DFT results

Task: estimate the CCSD(T)//ωB97X-D3(BJ) result for the gas-phase dissociation RuI(CO) → Ru(CO) + I (remark: not checked against measurements; includes a large, rough spin-orbit shift; a ground state's spin is unsure).
Answer: 0 K bond dissociation energy 2.50 eV

Q: What does PBE0-D3(BJ)//ωB97X-D3(BJ) give for cleavage of the Ru(CO)$_{3}$(PF$_{3}$)–CO bond in gas-phase Ru(CO)$_{4}$(PF$_{3}$) (remark: not checked against measurements)?
A: The 0 K bond dissociation energy is 1.57 eV.

Q: What does B2GP-PLYP-D3(BJ)//ωB97X-D3(BJ) give for the gas-phase diatomic BeCl dissociating to Be + Cl (remark: not checked against measurements)?
A: The 0 K bond dissociation energy is 3.99 eV.

Task: estimate the r²SCAN-D4//ωB97X-D3(BJ) result for the gas-phase dissociation AuMe → Au + CH3 (remark: not checked against measurements).
Answer: 0 K bond dissociation energy 2.71 eV